According to DFT (r2SCAN), wurtzite AlN with Y on 33.3% of the cation sites ((0001) film at -3% biaxial strain, one quasi-random Al32Y16N48 cell, lowest unconstrained path found for polarization reversal in 48 formula units) (remark: not checked against measurements; the path passes a structure below both polar states) has a switching barrier of 14.1 meV per formula unit.